First-principles data

Task: estimate the RPBE//rev-vdW-DF2 result for the reaction Ta(CH3NCH2)(N(CH3)2)4* → Ta(N(CH3)2)4* + CH3NCH2* on Si-terminated TaSi2(10-12) (remark: this method puts whole depositions too far uphill).
Answer: reaction energy with each species adsorbed separately -1.25 eV

Q: What does optB88-vdW//r2SCAN+rVV10 give for the reaction Si-H* + Ru(EtCp)(dmpd) → Si-Ru(EtCp)* + Hdmpd (Ru(EtCp)(dmpd) = (2,4-dimethylpentadienyl)(ethylcyclopentadienyl)ruthenium) on Si(100)-(2×1):H with one H per dimer atom (lateral cell area: 1.18 nm²) (remark: not checked against measurements)?
A: The final-state energy with products adsorbed, relative to reactants at infinite separation is -0.76 eV, the energy of the separated products relative to the separated reactants is 0.96 eV and the energy of desorption of the volatile product is 1.72 eV.

Q: What does rev-vdW-DF2 give for the TiSi$_2$(131) surface step CH$_2$NH(ad) → CH$_2$N(ad) + H(ad) (Strukturbericht C54, Si/Ti-terminated, cell edges a < b < c) (remark: not checked against measurements)?
A: The reaction energy with each species adsorbed separately is -0.23 eV.

Q: What does rev-vdW-DF2 give for SiF₂I₂* ⟶ SiFI₂* + F* at the Si-terminated (011) facet of RhSi (MnP structure type, lattice constants b < a < c) (remark: not checked against measurements)?
A: The reaction energy with each species adsorbed separately is -1.37 eV.